{"formula": "amorphous In-Ga-Zn oxide (In:Ga:Zn = 1:3:6)", "case": "O vacancy with one H 2.4 Å away (charge 0; as H on metal; the missing O was bonded to 1 Ga and 2 Zn; the metals nearest to the vacant site are Zn at 1.6 Å, Ga at 1.8 Å, Ga at 2.7 Å, Zn at 2.9 Å and Zn at 3.4 Å)", "xc": "HSE06 on r²SCAN geometries", "remark": "not checked against measurements; a learned potential made the glass; this form is never the stable one in HSE06", "RMS field spread σB of the whole In, Ga and H EPR hyperfine pattern about its center of gravity [mT]": 45.0, "standard deviation of the complete electron paramagnetic resonance line shape from hyperfine coupling to all indium, gallium and hydrogen nuclei but the single largest contributor [mT]": 9.2, "effective fraction of the ~150-atom cell over which the spin is delocalised (participation ratio)": 0.052}
{"formula": "amorphous In-Zn-O with In:Zn = 1:2", "case": "O atom (neighbours Zn at 1.98 Å (which has 4 O), In at 2.10 Å (5 O), Zn at 2.12 Å (5 O), In at 2.23 Å (5 O)), sample 4, generated by quenching, no defect introduced, smeared by 1 eV, energy axis anchored to the peak position measured for ZnO", "xc": "LAK with a full core hole on r²SCAN geometries", "remark": "such values missed their lab check; a learned potential made the glass", "photon energy at which the O K-edge absorption cross section first reaches 0.25 Mb [eV]": 531.46, "absorption-weighted mean photon energy ⟨E⟩ at the O K edge from 528 to 548 eV [eV]": 538.43, "O K-edge XANES peak energy (peak 1 of 4) [eV]": 533.9, "E_peak (O K-edge XAS, 2nd of 4 peaks) [eV]": 537.0, "O K-edge XANES peak position (peak 3 of 4) [eV]": 542.0, "oxygen K-edge absorption peak energy (4th of 4 peaks) [eV]": 544.9}
{"formula": "rocksalt MgO with 1 substitutional Zr_Mg and 1 V_Mg per 16 f.u.", "case": "lowest-energy ordering found, zero-stress cell, space group I4/mmm, pseudocubic lattice parameters a ≤ b ≤ c, single domain at 0 K under fixed strain", "xc": "LDA", "remark": "the same calculation in r2SCAN+rVV10 missed its lab check; r2SCAN+rVV10 misses the rise in permittivity seen in real (Be,Mg)O films", "mean static relative permittivity": 11.3, "static κ along the a axis": 11.2, "static relative permittivity along the b axis": 11.2, "static dielectric tensor component εcc": 11.5}
{"formula": "adsorbate-free β-Mo2N(001)", "case": "etch step *Mo + *NH2 + HF(g) → *Mo-F + NH3(g) (HF turning NH2 into NH3; once the site has reacted with 2 HF), 1.44 nm² surface cell", "xc": "r²SCAN+rVV10", "remark": "its electronic state is in doubt; r2SCAN+rVV10's magnetism here may be an artefact; the surface is metastable, as it has a lower form", "reaction ZPE change, ΔZPE_rxn (separated products minus separated reactants) [eV]": 0.00}
{"formula": "amorphous In-Ga-O with In:Ga = 3:1", "case": "Ga atom (with a share of the trapped electrons; neighbours O at 1.88, 1.88 and 2.00 Å; nearest metal In at 2.67 Å; 1.7 Å from the defect) at an O vacancy holding one H (charge -1; as H on metal; the missing O was bonded to 3 In and 1 Ga; nearest metals Ga at 1.7 Å, In at 1.9 Å, In at 2.4 Å, In at 2.5 Å and In at 3.6 Å)", "xc": "r²SCAN", "remark": "such values missed their lab check; a learned potential made the glass; it may ionize in a larger cell; metals trap two of the electrons, and in HSE06 such forms are almost never as stable as charge +1; the sign means little, as η is near 1", "C_Q(⁷¹Ga) [MHz]": -23.0, "EFG asymmetry parameter η": 0.98}
{"formula": "tetragonal TaAl3", "sg": "I4/mmm", "case": "tI8 D0₂₂, stretched along [100] under uniaxial stress", "xc": "r²SCAN", "minimum phonon frequency over q-points commensurate with a small supercell at a tensile strain of 10% (excluding acoustic modes at Γ, imaginary given as negative) [THz]": 2.00, "minimum phonon frequency over q-points commensurate with a small supercell at a tensile strain of 12.5% (excluding acoustic modes at Γ, imaginary given as negative) [THz]": 1.33}
{"formula": "near-interface H interstitial at HfO2 on GaN(0001)", "case": "in GaN, 2.5 Å from the Ga-face GaN(0001)/HfO2 interface (no. 1), bonded to 1 N for q = +1 and 3 Ga for q = -1", "xc": "TASK", "remark": "one site in one model; the same calculation in HSE06 missed its lab check", "thermodynamic charge-state transition energy (+1/-1) from the valence band top of GaN [eV]": 2.40}
{"formula": "hydroxylated rutile SnO2(110), with 4.7 terminal OH and 4.7 bridging OH per nm²", "case": "surface Sn atom (bonded to 5 O, and to N of the adsorbate; 1.9 Å below the adsorbate-free surface's top heavy atom) beside the adsorbed product of the step OH* + N2H4 → NHNH2* + H2O, coverage 0.78 per nm²", "xc": "r²SCAN ΔSCF on r²SCAN+rVV10 geometries", "remark": "its lab check passed, but had no case like this; its calibration, in a metal, may not carry over; the product may have lower forms", "binding energy Eb of the tin 3d5/2 level with respect to the vacuum level of the surface without adsorbates (calibrated to one measured line) [eV]": 492.06}
{"formula": "β-Si3N4(0001) with 6.0 NH2 and 6.0 NH per nm²", "case": "band of the C-C stretch of CH3 bonded to C (mixed with the N-C stretch of CH3 bonded to N; the higher in wavenumber of 2 such; 2 modes per cell) at the reacting site before the step N-Hf(NH2)(NEtMe)2* + NH3 → N-Hf(NH2)2(NEtMe)* + HNEtMe (earlier: Hf(NEtMe)4 binds at N-H and loses NEtMe as HNEtMe, then NH3 replaces the grafted group's NEtMe with NH2, releasing HNEtMe), 1.5 nm² cell", "xc": "rev-vdW-DF2", "average bond length for the stretching mode [Å]": 1.528}
{"formula": "amorphous In-Zn-O with In:Zn = 1:1", "case": "O atom (bonded to 2 In and 2 Zn; 2.96 Å from the defect) at an O vacancy with one H 2.3 Å away (charge -1; as H on metal; the missing O was bonded to 1 In and 3 Zn; the metals nearest to the vacant site are In at 1.9 Å, Zn at 2.0 Å, Zn at 2.2 Å, Zn at 2.2 Å and In at 3.0 Å)", "xc": "r²SCAN", "remark": "not checked against measurements; a learned potential made the glass; it may ionize in a larger cell; metals trap two of the electrons, and in HSE06 such forms are almost never as stable as charge +1; without the cell's charged background, about 0.2 eV higher per unit of positive charge; with the core hole its sign may differ", "O 1s XPS binding energy shift (initial-state approximation) referenced to the mean of all O sites in the defect-free film [eV]": 0.09, "initial-state O 1s core-level binding energy shift relative to the same atom in the defect-free structure [eV]": 0.08}
{"formula": "orthorhombic Pca2₁ HfO2", "case": "coherent with the (101) plane of the polar phase at +3% biaxial strain, in its own most stable orientation", "xc": "r²SCAN", "remark": "not checked against measurements", "theoretical bandgap [eV]": 4.88}
{"formula": "Be-alloyed rock-salt CaO containing 4 Be in place of Ca per 16 formula units", "case": "single SQS, zero stress, space group P1, pseudocubic axes with a ≤ b ≤ c", "xc": "GGA-PBEsol", "remark": "not checked against measurements; includes local shifts around the defects", "mean polar off-centring of calcium along the a axis [Å]": 0.015, "average b-axis polar displacement of calcium atoms [Å]": 0.057, "mean Ca polar displacement along the c axis [Å]": 0.035, "ionic polarisation using formal charges [μC/cm2]": 15.3}
{"formula": "diamond cubic Si", "case": "Ti at an interstitial site (Ti_i), charge 0, spin 1, about C3v symmetry, nucleus: Si with 4 Si at 2.33 to 2.44 Å and 1 Ti at 2.43 Å, 2.43 Å from the atom with the most spin", "xc": "HSE06", "remark": "the ground state is unsure; the isotropic part lacks core polarization", "²⁹Si a_iso [MHz]": 39.9, "anisotropic HF interaction constant b for ²⁹Si (defined by A∥ = a + 2b) [MHz]": -0.87}
{"formula": "reaction Ru(acac)3* → Ru(CH3C(O)CC(CH3)O)(acac)2* + H* on Al-terminated RuAl(100) precovered with 4.3 C2H5 per nm²", "case": "1.61 nm² cell, acac: acetylacetonate", "xc": "optB88-vdW//rev-vdW-DF2", "remark": "the same calculation in rev-vdW-DF2 missed its lab check on clean surfaces' barriers", "activation barrier relative to the adsorbed reactant [eV]": 2.39, "saddle-point energy with respect to the gaseous reactant [eV]": 1.09, "transition-state destabilisation relative to the clean surface, both energies referenced to the gas (positive = less stable) [eV]": 2.91}
{"formula": "zinc-blende GaAs", "sg": "F-43m", "case": "Te on As's site next to a vacancy of As, charge +2, atom: Te with 4 Ga at 2.66 to 2.94 Å, part of the defect", "xc": "HSE06 ΔSCF on r²SCAN geometries", "remark": "such values missed their lab check, which had only other elements; one k-point can split like atoms by about 0.3 eV", "Te 3d core-level binding energy shift relative to substitutional Te on the As site in charge state +1 [eV]": 0.03}
{"formula": "the gas-phase reaction Fe(iPr-amd)2 + NH3 → Fe(NH2)(iPr-amd) + HiPr-amd", "case": "iPr-amd: N,N'-diisopropylacetamidinato", "xc": "transition-state theory on r²SCAN-D4//PBE0-D3(BJ)", "remark": "not checked against measurements; the saddle lies below the separated products; the reactants first form a complex; the barrier from the reactants' complex may be much higher", "log10(k_obs/s⁻¹) under pseudo-first-order conditions, 100 Pa co-reactant, 200 °C": 1.6}